DFT results

According to r²SCAN+U+V (U and V by linear response), Co3F4O2 in P21/c (element: Co) has a band gap by r2SCAN+U+V of 3.41 eV.